{"formula": "amorphous SiO2 between Ru(0001) electrodes with 1.1 more O per nm²", "case": "Ru atom (bonded to 1 O at 2.27 Å and 9 Ru at 2.58 to 2.77 Å; in the electrode's outer plane) in a stack", "xc": "PBEsol ΔSCF on r²SCAN geometries", "remark": "atoms' shifts narrowly missed their lab check; one small model of the interface", "offset of the solid's Fermi-referenced Ru 3d binding energy from the vacuum-referenced Ru 3d ionization energy of gaseous RuO4 [eV]": -14.86, "Ru 3d CLS vs. mean BE inside the electrode [eV]": -0.27, "initial-state ΔBE(Ru 3d) vs. mean line in the electrode interior [eV]": -0.16, "final-state relaxation contribution to the Ru 3d binding-energy shift with respect to the average line inside the electrode [eV]": -0.11}